Simulation summary

Calculations on Ta substituting for Nb in NbPd3Zn2 [P4/mmm] (1 in 4) with HISS yield a D(E) averaged from about 0.4 eV below to about 0.4 eV above EF of 0.311 states/eV per atom.